DFT results

Formula & Space group & System & Functional & Remark & Total energy with respect to the Cm-ordered phase [meV per atom] \\
\hline
triclinic N$_{2}$SSeTeY$_{4}$ & P-1 & ordered P-1 structure with 80% unlike-atom pairs & LDA & doubtful: it includes the strain energy of another functional's geometry & 1.840 \\
triclinic O$_{6}$SbSrV & P-1 & ordered P-1 structure with 67% unlike-atom pairs & PBEsol+U & doubtful: it includes the strain energy of another functional's geometry & -3.718 \\
monoclinic scandium aluminum niobium oxide (Sc$_{2}$AlNbO$_{7}$) & C2/m & ordered C2/m structure with 100% unlike-atom pairs & HSE12 & doubtful: it includes the strain energy of another functional's geometry & 8.524 \\
monoclinic ordered SnS$_{1.5}$Se$_{0.5}$ & Pm & - & r²SCAN+D3(BJ) & - & -0.091 \\
monoclinic copper cadmium gallium sulfide (CuCdGaS$_{3}$) & Cc & ordered P1 structure with 71% unlike-atom pairs & HSE06 & - & 0.777 \\
monoclinic AgGaO$_{8}$SSe & C2/m & ordered C2/m structure with 100% unlike-atom pairs & B1WC & doubtful: it includes the strain energy of another functional's geometry & -2.384 \\
triclinic Bi$_{2}$Ge$_{2}$Te$_{5}$ & P1 & ordered P1 structure with 61% unlike-atom pairs & PBE0 & doubtful: it includes the strain energy of another functional's geometry & 1.831 \\
orthorhombic CdCs$_{2}$Se$_{3}$SnTe & Cmc2$_{1}$ & - & r²SCANh & doubtful: it includes the strain energy of another functional's geometry & -4.445 \\